DFT results

Crystal  System  Functional  Remark  Result
RuO4 adsorbed on amorphous Al2O3 with 7.2 F per nm²  coverage 0.90 per nm², intact  ωB97M-V//r2SCAN+rVV10  not checked against measurements; one small patch, and a learned potential made the glass; the surface is metastable, as it has a lower form  adsorption energy (negative if bound) -0.88 eV
SiH4 adsorbed on amorphous SiO2 with 4.1 OH per nm²  coverage 0.69 per nm², intact  HSE06-D3//r2SCAN+rVV10  the same calculation in r2SCAN+rVV10 missed its lab check; one small patch, and a learned potential made the glass; the surface is metastable, as it has a lower form  adsorption energy (negative if bound) -0.41 eV
aniline adsorbed on bare Co(0001)  coverage 1.19 per nm², intact  vdW-DF2  the same calculation in r2SCAN+rVV10 missed its lab check  adsorption energy (negative if bound) -0.78 eV
SiH3I adsorbed on Si-terminated tetragonal WSi2(112)  -  r2SCAN+rVV10//rev-vdW-DF2  the same calculation in rev-vdW-DF2 missed its lab check  adsorption energy (negative if bound) -0.52 eV; formation energy (against SiH4(g), HI(g) and H2(g)) -1.22 eV
CoCp(CO)2 adsorbed on Co/Si-terminated CoSi(100) precovered with 20.5 Co per nm²  1.56 nm² cell  r2SCAN+rVV10//rev-vdW-DF2  the same calculation in rev-vdW-DF2 missed its lab check on clean surfaces; the energy of spin polarization is rev-vdW-DF2's; a pose with a barely broken bond is lower; an adsorbed state may be short-lived; it may split as it lands; the slab's lower magnetic state isn't used  adsorption energy (negative if bound) -4.18 eV
HNMe2 adsorbed on chlorinated monoclinic HfO2(-111), with 2.3 terminal Cl and 6.9 bridging Cl per nm²  coverage 0.76 per nm², intact  ωB97M-V//r2SCAN+rVV10  not checked against measurements  adsorption energy (negative if bound) -0.60 eV
BCl3 adsorbed on the clean Rh(111) surface  coverage 1.01 per nm², intact  r2SCAN+rVV10  this method missed its lab check; at best metastable, as a reacted form is lower in r2SCAN+rVV10  adsorption energy (negative if bound) -1.75 eV
SiF3N(CH3)2 adsorbed on Ni-terminated δ-Ni2Si(100) (axes b < a < c)  -  rev-vdW-DF2  this method missed its lab check  adsorption energy (negative if bound) -1.10 eV; formation energy (against CH4(g), NH3(g), SiH4(g), HF(g) and H2(g)) -3.67 eV